DFT results

SiC [P-6m2] by r2SCAN (remark: doubtful: it includes the strain energy of another functional's geometry) => energy relative to the P63mc structure 1461 meV/atom